{"compound": "Mg₂Ru₂SiB", "space_group": "F222, no. 22", "method": "r²SCAN", "formation energy per atom [eV per atom]": -0.32}
{"compound": "Ag₂TaNbO₆", "space_group": "P2₁, no. 4", "method": "r²SCAN", "formation energy per atom [eV per atom]": -2.15}
{"compound": "KZn2ReN4", "space_group": "P3", "method": "r²SCAN", "formation energy per atom [eV per atom]": -0.22}
{"compound": "LaB₃O₆", "space_group": "Pca2₁, no. 29", "method": "HSE06", "formation energy per atom [eV per atom]": -2.88}
{"compound": "ReO₂I₂", "space_group": "I4/mmm, no. 139", "method": "PBE", "formation energy per atom [eV per atom]": -0.89}
{"compound": "KAgSb", "space_group": "P6₃/mmc, no. 194", "method": "PBEsol", "formation energy per atom [eV per atom]": -0.17}
{"compound": "KSnF₃", "space_group": "Pmmn, no. 59", "method": "r2SCAN+rVV10", "formation energy per atom [eV per atom]": -2.74}
{"compound": "Th₂O₂NF", "space_group": "R3̄m, no. 166", "method": "r²SCAN", "formation energy per atom [eV per atom]": -3.65}
{"compound": "SrPt₄Si₄", "space_group": "I422, no. 97", "method": "r²SCAN", "formation energy per atom [eV per atom]": -0.73}
{"compound": "MgGeAs2", "space_group": "I-42d", "method": "PBE", "formation energy per atom [eV per atom]": -0.27}
{"compound": "SrCuTaS₄", "space_group": "I222, no. 23", "method": "r²SCAN", "formation energy per atom [eV per atom]": -1.35}
{"compound": "FeAuSe₂", "space_group": "I4̄2d, no. 122", "method": "r²SCAN", "formation energy per atom [eV per atom]": -0.18}
{"compound": "ZrGe₃", "space_group": "Cmcm, no. 63", "method": "r2SCAN+rVV10", "formation energy per atom [eV per atom]": -0.41}
{"compound": "Ni₃PS₄", "space_group": "C2, no. 5", "method": "r²SCAN", "formation energy per atom [eV per atom]": -0.31}
{"compound": "MgIr₄Al₃", "space_group": "P4/mmm, no. 123", "system": "no spin", "method": "r²SCAN", "formation energy per atom [eV per atom]": -0.93}
{"compound": "SrCa₂C₃S", "space_group": "P2₁/m, no. 11", "system": "no spin", "method": "r²SCAN", "formation energy per atom [eV per atom]": -0.80}
{"compound": "MgAu5", "space_group": "Cmmm", "method": "r²SCAN", "formation energy per atom [eV per atom]": -0.28}
{"compound": "CaPt", "space_group": "Cmcm, no. 63", "system": "no spin", "method": "r²SCAN", "formation energy per atom [eV per atom]": -0.94}
{"compound": "NbO₂Br", "space_group": "Cmcm, no. 63", "method": "r²SCAN", "formation energy per atom [eV per atom]": -2.17}
{"compound": "Cs₂CuHCl₆", "space_group": "C2/m, no. 12", "method": "r2SCAN+rVV10", "formation energy per atom [eV per atom]": -1.35}
{"compound": "BaBeSi", "space_group": "P6₃/mmc, no. 194", "method": "r²SCAN", "formation energy per atom [eV per atom]": -0.23}
{"compound": "Pd₂Cu₂Zn₃Sn₂", "space_group": "R3̄m, no. 166", "method": "PBEsol", "formation energy per atom [eV per atom]": -0.26}
{"compound": "KF₅", "space_group": "I4/mmm, no. 139", "method": "vdW-DF3-opt2", "formation energy per atom [eV per atom]": -1.09}
{"compound": "YRh₂Si₂", "space_group": "I4/mmm, no. 139", "method": "r²SCAN", "formation energy per atom [eV per atom]": -1.19}